{"formula": "RhPt4Al5", "sg": "P4/m", "xc": "PBEsol", "calculated energy band gap [eV]": 0.00}
{"formula": "NbAu4", "sg": "I4/mmm", "case": "(101) surface, 5.7 Å film", "xc": "HSE06", "calculated energy band gap [eV]": 0.00}